DFT results

bare β-Si3N4(0001), band of the C-H stretch of CH3 bonded to N (the 3rd highest in wavenumber of 3 such; one mode per cell) at the reacting site after the step Hf(NEtMe)4 → Hf(NEtMe)3* + NEtMe*, 1.5 nm² cell | r2SCAN+rVV10 (remark: not checked against measurements; the product may have lower forms) | IR intensity per cell from the dynamic dipole normal to the surface 17 km/mol
amorphous SiO2 with 2.1 OSiMe3 and 2.1 OH per nm², band of the antisymmetric Si-O stretch of O bonded to two Si (the highest in wavenumber of 3 such; one mode per cell), 1.5 nm² cell | PBEsol (remark: not checked against measurements; one small patch, and a learned potential made the glass) | IR intensity per cell from the dynamic dipole normal to the surface 330 km/mol
bare Si(100), with buckled dimers (p(2×2)), band of the antisymmetric deformation of CH3 bonded to C (mixed with the antisymmetric deformation of CH3 bonded to N; scissor of CH2 bonded to C and N; 8 modes per cell) at the reacting site after the step Hf(NEtMe)4 → Hf(NEtMe)3* + NEtMe*, 1.2 nm² cell | PBEsol (remark: not checked against measurements; the product may have lower forms) | IR intensity per cell from the dynamic dipole normal to the surface 2.3 km/mol
OH-covered monoclinic HfO2(-111) (2.3 terminal OH nm⁻², 2.3 bridging OH nm⁻²), band of the antisymmetric deformation of CH3 bonded to C (2 modes per cell) at the reacting site after the step O-H* + ZnEt2 → O-ZnEt* + C2H6, slab model with a cell area of 1.3 nm² | PBEsol (remark: not checked against measurements; the product may have lower forms) | IR intensity per cell from the dynamic dipole normal to the surface 2.0 km/mol
hydroxylated α-Al2O3(0001) (15.3 bridging OH/nm²), band of the Mo-F stretch of F bonded to Mo (2 modes per cell) at the reacting site before the step O-MoF5* + H2O → O-MoF4(OH)* + HF (earlier: MoF6 binds at O-H and loses F as HF), slab model with a cell area of 1.4 nm² | PBEsol (remark: not checked against measurements) | IR intensity per cell from the dynamic dipole normal to the surface 89 km/mol
hydroxylated β-Ga2O3(010) bearing 5.8 terminal OH and 5.8 μ-OH per nm², band of the bend of OH bonded to two Ga (the 2nd highest in wavenumber of 6 such; 4 modes per cell), slab model with a cell area of 1.4 nm² | rev-vdW-DF2 (remark: not checked against measurements) | IR intensity per cell from the dynamic dipole normal to the surface 9.9 km/mol
diamond C(111):H surface (one H per top-layer C), band of the symmetric Mo-O stretch of O bonded to Mo (one mode per cell) at the reacting site after the step C-H* + MoO2Cl2 → C-MoO2Cl* + HCl, slab model with a cell area of 0.9 nm² | PBEsol (remark: not checked against measurements; the product may have lower forms) | IR intensity per cell from the dynamic dipole normal to the surface 16 km/mol
(0001)-oriented SiC (4H polytype) with one OH bonded to each uppermost silicon atom, band of the torsion of CH3 bonded to Si (2 modes per cell) at the reacting site after the step O-H* + SiMe3(NMe2) → O-SiMe3* + HNMe2, slab model with a cell area of 1.0 nm² | rev-vdW-DF2 (remark: not checked against measurements; an idealized termination; the product may have lower forms; less sure, as it couples to atoms that were held) | IR intensity per cell from the dynamic dipole normal to the surface 0.2 km/mol
germanium (100)-(2×1) surface with one OH group and one hydrogen atom per dimer and the groups lined up on one side of the row, band of the Ge-H stretch of GeH bonded to three Ge (4 modes per cell), slab model with a cell area of 1.3 nm² | PBEsol (remark: not checked against measurements; rough, from few k-points) | IR intensity per cell summed over both in-plane directions 150 km/mol